DFT results

| crystal | system | method | remark | log10 of the reaction probability per collision from the gas (300 °C, if the layer doesn't block it) |
|---|---|---|---|---|
| the reaction CH3OH* → CH2OH* + H* on Mo(110) precovered with 1.7 PhEt per nm² | 1.75 nm² cell, PhEt: ethylbenzene | harmonic transition-state theory on rev-vdW-DF2 | this method missed its lab check on clean surfaces' barriers; the search may have missed a lower arrangement of the layer; any barrier to entering the layer is left out | -3.2 |